First-principles data

r2SCAN meta-GGA gives Pt<sub>2</sub>MgSrSi<sub>2</sub> (P-3m1) a formation enthalpy of -0.90 eV per atom. HSE06+D3(BJ) gives Zr3VTe8 (R-3m) a theoretical band-gap energy of 0.00 eV. DFT-LDA predicts that the (110) facet of CuY<sub>2</sub>Te (Cmcm) (7.9 Å film) (remark: doubtful: it includes the strain energy of another functional's geometry) has an E<sub>surf</sub> of 1.21 J m-2. DFT (PBEsol) predicts that the (010) facet of AuKSe (Cmcm) (12.2 Å film) has an ionization energy of 4.36 eV. r2SCAN meta-GGA gives the (10-10) facet of AlAgZr (P-62m) (17.6 Å film) an E<sub>surf</sub> of 1.88 J m-2. HSE06 hybrid DFT predicts that Ca<sub>6</sub>Si<sub>2</sub>SO (C2/m) has an orientationally averaged effective hole mass (harmonic average) of 0.249 m0. DFT-LDA gives Pd<sub>2</sub>Si (P31m) a density of electronic states g(E) within roughly 0.4 eV on either side of the Fermi level of 0.209 states/eV per atom. r2SCAN meta-GGA gives the (110) facet of Ag<sub>3</sub>La<sub>5</sub> (P4/mmm) (8.0 Å film) a density of electronic states g(E) within roughly 0.2 eV on either side of the Fermi level of 1.009 states/eV per atom. r²SCAN+D3(BJ) gives a neutral palladium-site vacancy (V<sub>Pd</sub>) (12-fold site) in Pd<sub>5</sub>LaCaAs<sub>2</sub> (P4/mmm) (36-atom cell) a density of electronic states g(E) within roughly 0.4 eV on either side of the Fermi level of 0.337 states/eV per atom. DFT (PBEsol) gives VPd2Cu (Cmmm) a density of electronic states g(E) within roughly 0.4 eV on either side of the Fermi level of 0.854 states/eV per atom. AM05 gives Al substituting for Ga in Sr2RuGa (R3m) (25% Al) a density of electronic states g(E) within roughly 0.4 eV on either side of the Fermi level of 0.690 states/eV per atom. PET-OMAD-S+D3(BJ) (machine-learned potential) gives Cd<sub>6</sub>S<sub>4</sub>TeSe (C2) a Voigt–Reuss–Hill shear modulus of 34.97 GPa, an isotropic Young's modulus in the Voigt–Reuss–Hill (VRH) scheme of 91.01 GPa, a maximum zone-centre phonon frequency ω<sub>max</sub> of the modelled cell of 280.6 cm-1, a Poisson's ratio (Hill) of 0.301, a longitudinal wave speed c<sub>L</sub> in a polycrystal of 4.257 km s⁻¹ and a S-wave velocity of the polycrystalline material of 2.270 km s⁻¹.